Compound & Case & Theory & Remark & Migration barrier along the easiest direction, referenced to bulk [eV] & Migration barrier in the easiest direction minus the bulk's, plus the segregation energy [eV] \\
\hline
diffusion of the interstitial O along the coincidence interface of Pnma NiSi(010) with two sheets of graphene & coincidence lattice of 4:21 surface meshes, azimuthal rotation 12.6°, graphene strained by 2.4% and 1% & r²SCAN+rVV10 & the same calculation in r2SCAN missed its lab check; an idealized interface; some host atoms leave their sites in the lowest form & 1.33 & -2.19 \\
diffusion of the interstitial F along the coherent interface of C54 TiSi2(001) with O-terminated α-quartz SiO2(0001) & 1:1 commensurate surface cells, twist angle 0.1°, in-plane strains of -2.9% and -3.4% in SiO2, axes chosen so that a < b < c & PBEsol & the same calculation in r2SCAN missed its lab check; an idealized interface; some host atoms leave their sites in the lowest form & 1.33 & -2.40 \\
diffusion of the pair of substitutional S and a vacancy on Al sites along the Σ5 (310)[001] symmetric tilt grain boundary in CsCl-type RuAl & - & PBEsol & not checked against measurements; the defect's lowest form includes an antisite, and might come apart; not relaxed in its magnetic state; a lower path may exist & -1.37 & -3.67 \\